r2SCAN predicts that tetragonal Co2Ga3Ir (P4/mmm) has an ωp of 4.51 eV, an rms band velocity at the Fermi level of 6.32 ×10⁵ m/s, a figure of merit ρ0λ of 16.0 ×10⁻¹⁶ Ω m², a lowest free-carrier plasma energy of 3.34 eV, a highest plasma frequency ωp in any direction of 4.99 eV and a ρλ along the most favorable axis of 12.7 ×10⁻¹⁶ Ω m².
r2SCAN predicts that monoclinic Fe2SbSe3 (Pm) has an ωp of 2.22 eV, an rms band velocity at the Fermi level of 2.64 ×10⁵ m/s, a figure of merit ρ0λ of 28.1 ×10⁻¹⁶ Ω m², a lowest free-carrier plasma energy of 1.53 eV, a highest plasma frequency ωp in any direction of 2.74 eV and a ρλ along the most favorable axis of 17.6 ×10⁻¹⁶ Ω m².
r2SCAN predicts that Cr4Ni (Fmmm) has an ωp of 2.58 eV, an rms band velocity at the Fermi level of 2.35 ×10⁵ m/s, a figure of merit ρ0λ of 20.1 ×10⁻¹⁶ Ω m², a lowest free-carrier plasma energy of 2.08 eV, a highest plasma frequency ωp in any direction of 3.08 eV and a ρλ along the most favorable axis of 13.6 ×10⁻¹⁶ Ω m².
r2SCAN+U predicts that triclinic F8NaPu2 (P-1) has an ωp of 0.23 eV, an rms band velocity at the Fermi level of 0.22 ×10⁵ m/s, a figure of merit ρ0λ of 217 ×10⁻¹⁶ Ω m², a lowest free-carrier plasma energy of 0.14 eV, a highest plasma frequency ωp in any direction of 0.27 eV and a ρλ along the most favorable axis of 163 ×10⁻¹⁶ Ω m².
r2SCAN+rVV10 gives monoclinic Au2Bi3 (C2/c) an ωp of 4.73 eV, an rms band velocity at the Fermi level of 7.42 ×10⁵ m/s, a figure of merit ρ0λ of 17.8 ×10⁻¹⁶ Ω m², a lowest free-carrier plasma energy of 4.36 eV, a highest plasma frequency ωp in any direction of 5.33 eV and a ρλ along the most favorable axis of 14.4 ×10⁻¹⁶ Ω m².
r2SCAN predicts that tetragonal Co2PdTi2 (P4/mbm) has an ωp of 2.29 eV, an rms band velocity at the Fermi level of 2.33 ×10⁵ m/s, a figure of merit ρ0λ of 23.7 ×10⁻¹⁶ Ω m², a lowest free-carrier plasma energy of 2.27 eV, a highest plasma frequency ωp in any direction of 2.31 eV and a ρλ along the most favorable axis of 23.2 ×10⁻¹⁶ Ω m².
r2SCAN predicts that tetragonal Al2AuSc3 (P4/mmm) has an ωp of 3.39 eV, an rms band velocity at the Fermi level of 3.94 ×10⁵ m/s, a figure of merit ρ0λ of 17.8 ×10⁻¹⁶ Ω m², a lowest free-carrier plasma energy of 2.54 eV, a highest plasma frequency ωp in any direction of 3.74 eV and a ρλ along the most favorable axis of 14.9 ×10⁻¹⁶ Ω m².
r2SCAN gives orthorhombic IrN2Zr4 (Cmcm) an ωp of 3.39 eV, an rms band velocity at the Fermi level of 4.05 ×10⁵ m/s, a figure of merit ρ0λ of 19.0 ×10⁻¹⁶ Ω m², a lowest free-carrier plasma energy of 2.03 eV, a highest plasma frequency ωp in any direction of 4.31 eV and a ρλ along the most favorable axis of 12.0 ×10⁻¹⁶ Ω m².
r2SCAN predicts that tetragonal Ru5Sc2Si2Zr (P4/mbm) has an ωp of 3.57 eV, an rms band velocity at the Fermi level of 3.45 ×10⁵ m/s, a figure of merit ρ0λ of 14.4 ×10⁻¹⁶ Ω m², a lowest free-carrier plasma energy of 3.21 eV, a highest plasma frequency ωp in any direction of 4.20 eV and a ρλ along the most favorable axis of 10.8 ×10⁻¹⁶ Ω m².
r2SCAN gives cubic Co6La12Sr (Im-3) an ωp of 1.75 eV, an rms band velocity at the Fermi level of 2.13 ×10⁵ m/s, a figure of merit ρ0λ of 36.5 ×10⁻¹⁶ Ω m² and a degree of spin polarization of the current of -4 %.
r2SCAN predicts that orthorhombic N3NbSc2 (Pnma) has an ωp of 5.28 eV, an rms band velocity at the Fermi level of 6.73 ×10⁵ m/s, a figure of merit ρ0λ of 12.4 ×10⁻¹⁶ Ω m², a lowest free-carrier plasma energy of 3.84 eV, a highest plasma frequency ωp in any direction of 6.32 eV and a ρλ along the most favorable axis of 9.24 ×10⁻¹⁶ Ω m².
r2SCAN gives tetragonal CuGeSbZr (P4/nmm) an ωp of 2.95 eV, an rms band velocity at the Fermi level of 6.77 ×10⁵ m/s, a figure of merit ρ0λ of 40.4 ×10⁻¹⁶ Ω m², a lowest free-carrier plasma energy of 1.51 eV, a highest plasma frequency ωp in any direction of 3.45 eV and a ρλ along the most favorable axis of 30.7 ×10⁻¹⁶ Ω m².
r2SCAN+rVV10 predicts that La6BiSb5 (C2/m) has an ωp of 0.99 eV, an rms band velocity at the Fermi level of 4.17 ×10⁵ m/s and a figure of merit ρ0λ of 219 ×10⁻¹⁶ Ω m².
r2SCAN gives Sc2Co2Sn2C (C2/m) an ωp of 2.86 eV, an rms band velocity at the Fermi level of 2.92 ×10⁵ m/s, a figure of merit ρ0λ of 19.0 ×10⁻¹⁶ Ω m², a lowest free-carrier plasma energy of 1.99 eV, a highest plasma frequency ωp in any direction of 3.29 eV and a ρλ along the most favorable axis of 14.7 ×10⁻¹⁶ Ω m².
r2SCAN+rVV10 gives monoclinic Ba5S6Y (C2/m) an ωp of 2.34 eV, an rms band velocity at the Fermi level of 5.36 ×10⁵ m/s, a figure of merit ρ0λ of 49.7 ×10⁻¹⁶ Ω m², a lowest free-carrier plasma energy of 2.10 eV, a highest plasma frequency ωp in any direction of 2.72 eV and a ρλ along the most favorable axis of 38.3 ×10⁻¹⁶ Ω m².
r2SCAN gives T′-La2O4Pd (I4/mmm) an ωp of 2.08 eV, an rms band velocity at the Fermi level of 2.20 ×10⁵ m/s, a figure of merit ρ0λ of 43.9 ×10⁻¹⁶ Ω m², a lowest free-carrier plasma energy of 0.09 eV, a highest plasma frequency ωp in any direction of 2.54 eV and a ρλ along the most favorable axis of 29.4 ×10⁻¹⁶ Ω m².